Simulation summary

Crystal	System	Method	Remark	Infrared intensity (per cell, field normal to the surface) [km/mol]
(101) surface of α-cristobalite SiO₂ with 4.9 Q³ silanols/nm²	band of the N-N stretch of NH2 bonded to Hf and N (mixed with the wag of NH2 bonded to Hf and N; one mode per cell) at the reacting site after the step O-HfCl3* + N2H4 → O-HfCl2(NHNH2)* + HCl (earlier: HfCl4 binds at O-H and loses Cl as HCl), 1.6 nm² surface cell	rev-vdW-DF2	not checked against measurements; the product may have lower forms	0.2